{"formula": "hexagonal Be", "sg": "P6_3/mmc, No. 194", "case": "stretched along [10-10], otherwise unconstrained", "xc": "RPBE", "true tensile stress (at 1% tensile strain) [GPa]": 2.87, "true tensile stress (at 2.5% tensile strain) [GPa]": 6.96, "true tensile stress (at 5% tensile strain) [GPa]": 13.1, "true tensile stress (at 7.5% tensile strain) [GPa]": 18.4, "true tensile stress (at 10% tensile strain) [GPa]": 22.8, "true tensile stress (at 12.5% tensile strain) [GPa]": 26.0}
{"formula": "CuPd", "sg": "Pm-3m", "case": "in tension along [111], other stresses relaxed", "xc": "PBEsol", "true tensile stress (at 1% tensile strain) [GPa]": 2.46, "true tensile stress (at 2.5% tensile strain) [GPa]": 5.65, "true tensile stress (at 5% tensile strain) [GPa]": 9.97, "true tensile stress (at 7.5% tensile strain) [GPa]": 13.2}